Computed values

Crystal, System, Functional, Remark, Energy of the defect at the boundary minus that of the same defect in bulk RuAl [eV]
diffusion of the pair of substitutional Cl and a vacancy on Ru sites along the Σ5 (210)[001] symmetric tilt grain boundary in CsCl-type RuAl, -, RPBE, not checked against measurements, -1.57
diffusion of the pair of substitutional S and a vacancy on Ru sites along the coincidence interface of RuAl(110) with Si-terminated 3C-SiC(111), "13:20 heterointerface supercell, azimuthal angle 16.1°, misfit strain of 0.8% and -1.3% accommodated in SiC", DFT (PBEsol), "the same calculation in r2SCAN missed its lab check; an idealized interface; the defect's lowest form includes an antisite, and might come apart", -1.22